Calculated properties

[LAK on r2SCAN geometries] Zn-doped 4H-SiC (P6₃mc, 1.3×10²¹ cm⁻³, 2.78% of C sites substituted), uncharged dopants in a regular array, each on a hexagonal site next to 4 silicon atoms, r2SCAN lattice as before doping, 3m symmetry at the dopant, SOC ignored (remark: not checked against measurements; another form is close in energy, and other methods may prefer it): Zn contribution to the conduction band minimum = 4.6 %, E_c(minority spin) − E_c(majority spin) = 0.051 eV